bare Cu(111) slab, Si atom (bonded to 3 H and N, and to 2 Cu of the surface) of intact adsorbed (di-sec-butylamino)silane, coverage = 1.14/nm2 / r2SCAN ΔSCF on r2SCAN+rVV10 geometries (remark: its lab check passed, but had no case like this) / Si 2p3/2 binding energy (referenced to the Fermi level, calibrated to one measured line) 100.49 eV
α-cristobalite SiO2(101) with 2.4 OSiMe3 and 2.4 OH per nm², surface Si atom (bonded to O and 2 C, and to O of the adsorbate; 1.2 Å below the adsorbate-free surface's top heavy atom) beside reacted COS (turned into C2H3OS (with CH3 from the slab, on Si)), coverage 0.61 per nm² / r2SCAN ΔSCF on r2SCAN+rVV10 geometries (remark: its lab check passed, but had no case like this; one of several forms of this termination; other products may be lower) / binding energy E_b of the silicon 2p3/2 level with respect to the vacuum level of the surface without adsorbates (calibrated to one measured line) 106.78 eV / binding energy offset of the silicon 2p3/2 photoemission peak from the substrate's own peak -1.07 eV / initial-state component of the Si 2p3/2 binding energy shift with respect to the substrate line -0.82 eV / final-state contribution to the Si 2p3/2 core-level shift relative to the substrate peak -0.25 eV
F-covered Si(100)-p(2×1) with all dimers doubly occupied (one F per dimer Si), Si atom (in C2H8NSi; bonded to 2 H and N, and to F of the surface) of reacted SiH3(NMe2) (split into C2H8FNSi (with F from the slab, with no bond to the surface) and H (on Si)), coverage = 0.85/nm2 / r2SCAN ΔSCF on r2SCAN+rVV10 geometries (remark: its lab check passed, but had no case like this; other products may be lower) / binding energy E_b of the silicon 2p3/2 level with respect to the vacuum level of the surface without adsorbates (calibrated to one measured line) 107.34 eV / binding energy offset of the silicon 2p3/2 photoemission peak from the substrate's own peak 1.80 eV / initial-state component of the Si 2p3/2 binding energy shift with respect to the substrate line -0.49 eV / final-state contribution to the Si 2p3/2 core-level shift relative to the substrate peak 2.29 eV
clean TiN(100), Si atom (bonded to 2 H, and to N of the surface) of intact adsorbed SiH2, coverage = 0.86/nm2 / RPBE ΔSCF on r2SCAN+rVV10 geometries (remark: its lab check passed, but had no case like this) / Si 2p3/2 binding energy (referenced to the Fermi level, calibrated to one measured line) 100.48 eV
(2×1)-reconstructed Si0.5Ge0.5(100) with each dimer atom capped by a single H, surface Si atom (bonded to H, Si and Ge, and to F of the adsorbate; level with the adsorbate-free surface's top heavy atom) beside reacted SF4 (split into F3S (on Ge) and F (on Si)), coverage = 0.82/nm2 / PBEsol ΔSCF on r2SCAN+rVV10 geometries (remark: its lab check passed, but had no case like this; one random arrangement of the alloy; other products may be lower) / binding energy E_b of the silicon 2p3/2 level with respect to the vacuum level of the surface without adsorbates (calibrated to one measured line) 105.19 eV / binding energy offset of the silicon 2p3/2 photoemission peak from the substrate's own peak 1.11 eV
pristine p(2×2)-reconstructed Ge(100) with buckled dimers, Si atom (bonded to 3 Cl and Si) of intact adsorbed Si2Cl6, coverage = 0.78/nm2 / PBEsol ΔSCF on r2SCAN+rVV10 geometries (remark: its lab check passed, but had no case like this; at best metastable, as a reacted form is lower) / binding energy E_b of the silicon 2p3/2 level with respect to the vacuum level of the surface without adsorbates (calibrated to one measured line) 106.55 eV
fluorinated monoclinic HfO2(001), with 7.6 bridging F per nm², Si atom (in H6NSi2; bonded to 3 H and N; one of 2 alike) of reacted trisilylamine (split into H6NSi2 (on Hf) and SiH3 (on O)), coverage 0.95 per nm² / HSE06 ΔSCF on r2SCAN+rVV10 geometries (remark: its lab check passed, but had no case like this; one of several forms of this termination; the surface is metastable, as it has a lower form; other products may be lower) / binding energy E_b of the silicon 2p3/2 level with respect to the vacuum level of the surface without adsorbates (calibrated to one measured line) 106.27 eV
bare Pt(111) slab, Si atom (in Cl3Si; bonded to 3 Cl, and to Pt of the surface) of reacted Si2Cl6 (split into Cl3Si (on Pt), Cl2Si (on Pt) and Cl (on Pt)), coverage = 0.94/nm2 / r2SCAN ΔSCF on r2SCAN+rVV10 geometries (remark: its lab check passed, but had no case like this; other products may be lower) / Si 2p3/2 binding energy (referenced to the Fermi level, calibrated to one measured line) 101.46 eV